## monoclinic hafnium oxide (space group P2<sub>1</sub>/c, #14), C<sub>O</sub>–H<sub>i</sub>, charge 0, spin 1/2, on the O site with 3 Hf at a mean 2.08 Å, about C1 symmetry, nucleus: O with 4 Hf at 2.15 to 2.26 Å, 2.86 Å from the atom with the most spin
r²SCAN on HSE06 geometries results
remark: this charge is never the stable one
¹⁷O quadrupolar coupling constant C<sub>Q</sub>: -0.66 MHz
Voronoi spin population of the atom: 0.034 electrons

## α-quartz silica (space group P3<sub>2</sub>21, #154), Fe<sub>Si</sub>, charge 0, spin 2, about C2 symmetry, nucleus: O with 2 Si at 1.61 Å, 4.03 Å from the atom with the most spin, mean of 2 alike
r²SCAN on HSE06 geometries results
¹⁷O quadrupolar coupling constant C<sub>Q</sub>: -4.92 MHz
Voronoi spin population of the atom: 0.008 electrons